Calculated properties

| crystal | case | functional | remark | result |
|---|---|---|---|---|
| amorphous Ga-Zn oxide (Ga:Zn = 1:1) | O atom (of those within 4 Å) whose 1s level changes most at an O vacancy (charge +2) | HSE06 ΔSCF on r²SCAN geometries | not checked against measurements; a learned potential made the glass; without the cell's charged background, about 0.2 eV higher per unit of positive charge; most sites include a lasting rearrangement of the glass | O 1s core-level binding energy shift relative to the O average in the defect-free film, averaged over the 5 sites bonded to 3 Ga and 1 Zn 1.05 eV; O 1s core-level binding energy shift relative to the O average in the defect-free film, averaged over the 7 sites bonded to 1 Ga and 2 Zn -0.18 eV |
| silicon (100) surface, initially bare with p(2×2) buckled dimers, after adsorption of 6.8 × 10¹⁴ HBr molecules/cm² | 1.18 nm² cell | r²SCAN+rVV10 | a rebuilt layer, which a real surface needn't reach; from a provisional projection | mean ICOHP per Br–Si bond, added Br with 1 Si neighbours -6.38 eV; mean Br-Si bond order (ICOBI) for added Br bonded to 1 Si 0.91 |